- cubic PdV6Si (space group Pm-3, no. 200): r²SCAN volume per atom 13.3 Å3/atom
- rhombohedral UK3Sb3Se8 (space group R-3m, no. 166): r2SCAN+rVV10 electron occupation of the 3p subshell per potassium atom 6.0, band center ε_3p − E_VBM of occupied K states -14.20 eV, electron occupation of the 6d subshell per uranium atom 2.4, electron occupation of the 5f subshell per uranium atom 2.9, band center ε_5f − E_VBM of occupied U states -0.57 eV, electron occupation of the 5s subshell per antimony atom 2.0